| compound | space group | case | functional | remark | result |
|---|---|---|---|---|---|
| an intermediate of the gas-phase ligand exchange Ru(dmpd)2 + AlCl3 → Ru(dmpd)Cl + Al(dmpd)Cl2 | - | singlet, with both the old and the new bonds; dmpd: 2,4-dimethylpentadienyl | PBE0-D3(BJ)//ωB97X-D3(BJ) | not checked against measurements | ΔH_298 with respect to the isolated reactants -74.5 kJ mol⁻¹ |
| bare GeO2(110) in the rutile structure | - | ordered monolayer of the phosphonic acid C8H19O3P (R-PO(OH)2 → RPO3H* + H*, R = octyl, H* on a surface anion), 4.2 molecules per nm², 3 per cell | rev-vdW-DF2 | this kind of calculation missed its lab check; sensitive to the slab's thickness; such tilts were far too large; not every molecule is bonded to the surface; a proton has passed between the heads, so the equation gives their average form | mean polar angle of the tail axes w.r.t. the surface normal 38.7 degrees |
| bare W(110) | - | F atom (bonded to 2 W of the surface; one of 2 alike) of the adsorbed product of the step WF5* → WF4* + F* (earlier: WF6 dissociates at its bond to F), coverage 0.88 per nm² | r2SCAN+rVV10 | the product may have lower forms | shortest F–W_surf bond distance 2.11 Å; maximum bond length r_max(F–W_surf) 2.12 Å; vertical distance above the highest heavy atom of the adsorbate-free surface 1.6 Å |
| defect complex of C_O and H near the interface of amorphous HfO2 on amorphous InGaZnO4 | - | 6.7 Å into the amorphous InGaZnO4 from interface 1 | DFT (r2SCAN) | one site in one model; one charge is only metastable; the glass itself may hold the carrier; the passivant doesn't stay bonded at the defect; includes a wider rearrangement of the stack; an unsure charge correction; its depth differs with its charge; the same calculation in HSE06 missed its lab check | defect level (+4/+3) above E_V of a-InGaZnO4 -0.61 eV; defect level (+3/+2) above E_V of a-InGaZnO4 2.00 eV |
| Sn grain-boundary diffusion in fcc Ir along the Σ5 (210)[001] symmetric tilt boundary | - | - | DFT (r2SCAN) | this method missed its lab check | energy of Sn in the substitutional position above its ground-state configuration there 0.00 eV; energy of substitutional Sn paired with an Ir-site vacancy, relative to the lowest-energy Sn state there 0.24 eV; Sn interstitial(cy) energy relative to the Sn ground-state configuration there 1.88 eV |
| α-AlF3 | R-3c | Ca on Al's site | hybrid DFT (HSE06) | a further charge may be stable; not checked against measurements | minimum stable charge q_min -1 e |
| reaction Ni(EtCp)2* → Ni(cyclo[C(CHCH3)CHCHCHCH])(EtCp)* + H* on Ni/Si-terminated NiSi(111) precovered with 5.2 Cl per nm² | - | 1.54 nm² cell | harmonic transition-state theory on RPBE//rev-vdW-DF2 | the layer rearranges into a higher form than its reference, and a lower one may exist; the search may have missed a lower arrangement of the layer; any barrier to entering the layer is left out; may be too fast, as any rise to the separated fragments isn't counted | common logarithm of the reaction probability per surface collision from the gas phase at 300 °C, layer blocking not included -19.8 |
| hydroxylated monoclinic HfO2(-111) surface (2.3 terminal OH/nm², 2.3 bridging OH/nm²) | - | O atom (in C4FeO4; bonded to C, and to Hf of the surface; one of 2 alike) of the adsorbed product of the step Fe(CO)5 → Fe(CO)4* + CO, coverage 0.76 per nm² | r2SCAN ΔSCF on r2SCAN+rVV10 geometries | its lab check passed, but had no case like this; the product may have lower forms; less sure, as electrons probably drifted into a level that the hole pulls down | E_B(O 1s) (adsorbate-free surface E_vac = 0, calibrated to one experimental line) 538.61 eV; XPS chemical shift of O 1s from the substrate component 3.40 eV; final-state term of ΔE_B(O 1s) relative to the substrate peak 0.65 eV |